Within PBE, ordered Zr0.5Ti0.5Si [Pmn2_1] is found to have a DOS within ~0.2 eV of EF of 0.295 states/eV per atom. Within LDA, BaSeS [Cc] is found to have an atomic volume of 29.3 Å³/atom.